When SnZr3O8 (P-43m) is calculated with r²SCAN, the VB1–VB2 splitting is 0.00 eV. When KNaPb2Br6 (R3) is calculated with r2SCAN+rVV10, the VB1–VB2 splitting is 0.83 eV. When ScLiSi2O6 (P21/c) is calculated with r²SCAN, the VB1–VB2 splitting is 0.00 eV. We ran r2SCAN+rVV10 on C10H5F4MnO2 (P-1) and found that its VB1–VB2 splitting is 0.01 eV.